First-principles data

* interstitial C at the asymmetric 52.2° grain boundary (3 -4 0)/(2 -11 10) (Σ75) in CsCl-type RuAl, site ranked 40 of 125 from the most stable by a learned potential, 0.75 solute atoms per nm²: r²SCAN + Landauer transport (remark: this method missed its lab check on pure metals' clean boundaries; the solute changed the boundary's structure) specific resistance added to the clean boundary's 0.258 fΩ m², specific resistance 1.60 fΩ m², mean electron reflection probability (incident from the (3 -4 0) grain) 68.4 %, mean electron reflection probability (incident from the (2 -11 10) grain) 68.5 %, Landauer conductance per area 0.4285 ×10¹⁵ S/m²
* reaction Al(N(CH3)2)2(CH3)* → Al(N(CH3)2)(CH3)* + N(CH3)2* on Al-terminated Al3Ti(110): r²SCAN+rVV10//rev-vdW-DF2 (remark: the same calculation in rev-vdW-DF2 missed its lab check) activation barrier from the adsorbed reactant 0.82 eV, energy of the transition state relative to the gas-phase reactant -1.98 eV
* capture of a free electron by vapor-phase HfCl3(NC4H8) with dissociation to HfCl3⁻ + NC4H8, ligand: pyrrolidino: ωB97M-V//ωB97X-D3(BJ) (remark: not checked against measurements) thermochemical threshold energy at 0 K 2.85 eV
* AlN(0001) with 75% OH and 25% H2O on the top-layer Al sites, surface O atom (bonded to 2 H and Al; donating an H bond to Cl, donating an H bond to O; 0.1 Å below the adsorbate-free surface's top heavy atom) beside reacted HfCl4 (split into Cl3Hf (on O) and Cl (with no bond to the surface)), coverage 1.00 per nm²: PBEsol ΔSCF on r²SCAN+rVV10 geometries (remark: its lab check passed, but had no case like this; the slab has an unscreened polarization field; the surface is metastable, as it has a lower form; the slab's own field lowers the top's lines by roughly 0.55 eV against the substrate's; other products may be lower) core-level O 1s binding energy (from the vacuum level of the adsorbate-free surface, calibrated to one measured line) 537.04 eV
* surface reaction C5H5* → cyclo[CCHCHCHCH]* + H* over Mo(321): optB88-vdW//rev-vdW-DF2 (remark: not checked against measurements) reaction energy (each species adsorbed separately) -0.29 eV
* amorphous oxide of In and Zn in the atomic ratio 5:1, O atom (bonded to 3 In; 2.97 Å from the defect) at an O vacancy holding one H (charge +1; as H on metal; the missing O was bonded to 3 In; nearest metals In at 2.1 Å, In at 2.3 Å, In at 2.5 Å, In at 3.1 Å and In at 3.2 Å): r2SCAN (remark: such values missed their lab check; a learned potential made the glass) quadrupole coupling C_Q of ¹⁷O 4.26 MHz, field-gradient asymmetry η 0.82
* bare W(110), reaction [C4H10O3P]H* + HfI4 → [C4H10O3P]HfI3* + HI at a full inhibitor layer of butylphosphonic acid (bound by BuPO3H2 → PC4H10O3* + ½ H2; 5.4 per nm²), 1.48 nm² cell: rev-vdW-DF2//r²SCAN+rVV10 (remark: not checked against measurements; from a constrained structure, not a true saddle) transition-state energy (relative to the separated reactants) 3.92 eV, activation barrier (from the adsorbed state) 4.49 eV
* the gas-phase dissociative electron attachment e⁻ + NbOCl → NbCl⁻ + O: PBE0-D3(BJ)//ωB97X-D3(BJ) (remark: not checked against measurements; a ground state's spin is unsure) thermochemical threshold energy at 0 K 6.18 eV
* LaPd2Al2 (space group P4/nmm), r2SCAN structure: LAK mean Fermi velocity 4.96 ×10⁵ m/s
* Mg2TiIr5B2 (space group P4/mbm), r2SCAN structure: r²SCAN + Boltzmann transport with a constant mean free path (remark: not checked against measurements) transverse orbital magnetoresistance Δρ/ρ (averaged over three axes, with field times mean free path at 100 T nm) 2.7 %, transverse orbital magnetoresistance Δρ/ρ (averaged over three axes, with field times mean free path at 1000 T nm) 58 %, longitudinal orbital magnetoresistance Δρ/ρ (averaged over three axes, with field times mean free path at 100 T nm) 1.1 %, longitudinal orbital magnetoresistance Δρ/ρ (averaged over three axes, with field times mean free path at 1000 T nm) 20 %
* a-InGaZnO4 obtained at a quenching rate of 3 K ps⁻¹, O atom (bonded to 2 In and 1 Ga at 1.85 to 2.20 Å), defect-free, quenched sample 4: LAK on r²SCAN geometries (remark: such values missed their lab check; a learned potential made the glass) quadrupole coupling C_Q of ¹⁷O 4.94 MHz
* Si(001)-(2×1) surface terminated with hydrogen except at the reaction site, band of the bend of SiH bonded to Cl and two Si (mixed with the wag of SiH2 bonded to two Si; the lower in wavenumber of 2 such; one mode per cell) at the reacting site before the step Cl* + H* → HCl(g) (with one atom from each of two neighbouring top atoms that aren't dimerised (SiH-Cl and SiH-H); each site atom also has an outer H), 2.4 nm² cell: r²SCAN+rVV10 (remark: not checked against measurements; this method's intensities are noisy on Si and Ge, and weak ones by twofold or more) infrared intensity (per cell, field normal to the surface) 0.0 km/mol